Within r2SCAN with HSE06 band edges, hydrogen in an interstitial position (H_{i}) in KBaYSi2O7 in P21/c, No. 14 (at the chemical potential limit most favorable to the defect) is found to have a defect formation energy E^f for a mid-gap Fermi level of 1.58 eV. Lithium on the cadmium site (LiCd) in HgCd2SeS2 in Cmc21, No. 36 (at the chemical potential limit most favorable to the defect) was studied in r2SCAN+rVV10 with HSE06 band edges (remark: further charges may be stable), where its defect formation energy E^f for a mid-gap Fermi level equals 0.38 eV. Within r2SCAN with HSE06 band edges, tellurium on the antimony site (TeSb) in Tb3Cu3Sb4 in I-43d, No. 220 (at the chemical potential limit most favorable to the defect) (remark: further charges may be stable) is found to have a defect formation energy E^f for a mid-gap Fermi level of 0.75 eV. Within r2SCAN+rVV10 with HSE06 band edges, fluorine on the selenium site (FSe) in TlDySe2 in R-3m, No. 166 (at the chemical potential limit most favorable to the defect) is found to have a defect formation energy E^f for a mid-gap Fermi level of 1.54 eV. Within r2SCAN with HSE06 band edges, a gold-site vacancy (VAu) in AuAsO4 in C2/c, No. 15 (equilibrated with the crystal's decomposition phases) is found to have a defect formation energy E^f for a mid-gap Fermi level of 4.84 eV. Within r2SCAN with HSE06 band edges, hydrogen in an interstitial position (H_{i}) in Lu3Al5O12 in Ia-3d, No. 230 (at the chemical potential limit most favorable to the defect) is found to have a defect formation energy E^f for a mid-gap Fermi level of 1.42 eV. Within r2SCAN with HSE06 band edges, nitrogen on the oxygen site (NO) in SnTaO3 in C2, No. 5 (4c site (0.14, 0.03, 0.33), most favorable growth conditions for this defect) is found to have a defect formation energy E^f for a mid-gap Fermi level of 1.05 eV. Germanium on the indium site (GeIn) in RuIn3 in P42/mnm, No. 136 (4c site (0, 0.5, 0), most favorable growth conditions for this defect) was studied in r2SCAN with HSE06 band edges, where its defect formation energy E^f for a mid-gap Fermi level equals 0.18 eV. Potassium on the barium site (KBa) in 2H-BaNiO3 in P63/mmc, No. 194 (at the chemical potential limit most favorable to the defect) was studied in r2SCAN with HSE06 band edges (remark: further charges may be stable), where its defect formation energy E^f for a mid-gap Fermi level equals 0.85 eV. Within r2SCAN+rVV10 with HSE06 band edges, Ga on Ge's site in β-GeS2 in P21/c (site 4e at 0.17 0.69 0.78, in the growth that favours it most) is found to have a defect formation energy E^f for a mid-gap Fermi level of 0.39 eV. A tellurium-site vacancy (VTe) in AgCuZnSnTe4 in I-4, No. 82 (at the chemical potential limit most favorable to the defect) was studied in r2SCAN+rVV10 with HSE06 band edges (remark: further charges may be stable), where its defect formation energy E^f for a mid-gap Fermi level equals 1.76 eV. Titanium on the tantalum site (TiTa) in Ag7TaS6 in Pc, No. 7 (at the chemical potential limit most favorable to the defect) was studied in r2SCAN with HSE06 band edges, where its defect formation energy E^f for a mid-gap Fermi level equals 0.02 eV. Within r2SCAN with HSE06 band edges, an indium-site vacancy (VIn) in Sc4In2O9 in P-3c1, No. 165 (at the chemical potential limit most favorable to the defect) is found to have a defect formation energy E^f for a mid-gap Fermi level of 2.04 eV. Within r2SCAN with HSE06 band edges, Si vacancy in Ag2BeSiS4 in I-4 (in the growth that favours it most) (remark: further charges may be stable) is found to have a defect formation energy E^f for a mid-gap Fermi level of 1.97 eV. Within r2SCAN with HSE06 band edges, F on Se's site in BaAgSeF in P4/nmm (in the growth that favours it most) (remark: further charges may be stable) is found to have a defect formation energy E^f for a mid-gap Fermi level of 1.97 eV. Chlorine on the oxygen site (ClO) in wolframite-type GaTaO4 (4g (0.23, 0.11, 0.92), in the defect's most favourable growth limit) was studied in r2SCAN with HSE06 band edges, where its defect formation energy E^f for a mid-gap Fermi level equals 1.57 eV. An oxygen-site vacancy (VO) in CsNO2 in P3121, No. 152 (equilibrated with the crystal's decomposition phases) was studied in r2SCAN with HSE06 band edges, where its defect formation energy E^f for a mid-gap Fermi level equals 0.99 eV. Interstitial H in CaAl2Si2-type BaMg2As2 in P-3m1 (in the growth that favours it most) was studied in r2SCAN+rVV10 with HSE06 band edges, where its defect formation energy E^f for a mid-gap Fermi level equals 1.36 eV. Within r2SCAN+rVV10 with HSE06 band edges, antisite sulfur on the mercury sublattice (SHg) in ordered Hg0.75Zn0.25S in P-43m, No. 215 (at the chemical potential limit most favorable to the defect) is found to have a defect formation energy E^f for a mid-gap Fermi level of 1.53 eV. Within r2SCAN with HSE06 band edges, nickel on the lanthanum site (NiLa) in LaSeF in P63/mmc, No. 194 (at the chemical potential limit most favorable to the defect) is found to have a defect formation energy E^f for a mid-gap Fermi level of 2.90 eV. Within r2SCAN with HSE06 band edges, arsenic on the phosphorus site (AsP) in β-RuP4 in P-1, No. 2 (Wyckoff 2i, x = 0.18, y = 0.16, z = 0.78, growth conditions giving the defect its lowest formation energy) is found to have a defect formation energy E^f for a mid-gap Fermi level of 0.29 eV. Within r2SCAN+rVV10 with HSE06 band edges, fluorine on the tellurium site (FTe) in Cs2Te2 in Pbam, No. 55 (at the chemical potential limit most favorable to the defect) is found to have a defect formation energy E^f for a mid-gap Fermi level of 1.00 eV. Sodium on the lithium site (NaLi) in Li4SeO5 in C2/c, No. 15 (Wyckoff site 8f, x = 0.11, y = 0.17, z = 0.44, optimal growth conditions for forming this defect) was studied in r2SCAN with HSE06 band edges, where its defect formation energy E^f for a mid-gap Fermi level equals 0.53 eV. Nitrogen on the sulfur site (NS) in CdZn4Se4S in Imm2, No. 44 (at the chemical potential limit most favorable to the defect) was studied in r2SCAN with HSE06 band edges (remark: further charges may be stable), where its defect formation energy E^f for a mid-gap Fermi level equals 2.00 eV.